Computed values

HSE06 predicts that an As(N) center in monoclinic Al₃YN₄ in Cm (chemically ordered alloy, 2a site, 4 Al neighbors, mean bond length 2.02 Å, elemental reservoirs) (remark: a lower state may be missing; not checked against measurements) has a formation energy ΔE_f with the Fermi level at the center of the bandgap of 0.96 eV, a defect charge state q (E_F at midgap) of 0.00 e, a formation energy at the VBM for charge state +4 of -1.22 eV, a formation energy at the VBM for charge state +3 of -1.16 eV, a formation energy at the VBM for charge state +2 of -0.72 eV and a formation energy at the VBM for charge state 0 of 0.96 eV.